First-principles data

Task: estimate the DFT (r2SCAN) result for Cd$_{2}$ZnSeTe$_{2}$ in P3m1.
Answer: m$_{h}$* (harmonic average over directions) 0.238 mₑ